Calculated properties

C$_{12}$H$_{20}$N$_{2}$OSi in #4 / r2SCAN+rVV10 shifted to the HSE06 gap / refractive index at 589 nm (at 10° from c) 1.62 / refractive index at 589 nm (along b) 1.65 / refractive index at 589 nm (nearly perpendicular to the bc plane) 1.67